Calculated properties

When LaAgGa2Al4 (P4/mmm) is calculated with r²SCAN, the a-axis resistivity at 300 K is 25 micro-ohm cm and the ρ (I ∥ c) at 300 K is 40 micro-ohm cm.